At the GGA-PBEsol level, TiW3 (P4/nmm) shows a density of states within about 0.2 eV of the Fermi level of 0.968 states/eV per atom. According to HSE, Au4CaPd6Y (Immm) (remark: doubtful: the cell and its end members may not have kept one structure) has an energy of mixing from CaPd3Au2 and YPd3Au2 in the P6/mmm structure of -3.122 meV/atom.